Computed values

When a Se dopant on an O site (SeO) in IGZO (P2/m, No. 10) (Ga/Zn row ordering, +1 charge state, spin-1/2, at the oxygen site with 2 Ga and 2 Zn neighbors at 2.03 Å on average, near-Cs symmetry) is calculated with HSE (remark: this charge is never the stable one), the total spin population on the Ga atoms is -0.01 electrons, the total spin population on the In atoms is 0.00 electrons, the total spin population on the O atoms is 0.39 electrons, the total spin population on the Se atoms is 0.56 electrons and the total spin population on the Zn atoms is 0.06 electrons.
We ran HSE on a Mg dopant on a Ga site (MgGa) in wurtzite gallium nitride (0 charge state, S = 1/2, symmetry close to C1) (remark: may not be the lowest state of this charge; the cell is far too small for this state) and found that its total spin population on the Ga atoms is -0.08 electrons, its total spin population on the Mg atoms is 0.00 electrons and its total spin population on the N atoms is 1.08 electrons.
When a P dopant on an O site (PO) in β-gallium oxide (S = 1/2 center of charge 0 and roughly Cs symmetry, on the O site coordinated by 3 Ga at 1.91 Å on average) is calculated with r²SCAN on HSE06 geometries (remark: this charge is never the stable one), the total spin population on the Ga atoms is 0.07 electrons, the total spin population on the O atoms is 0.28 electrons and the total spin population on the P atoms is 0.65 electrons.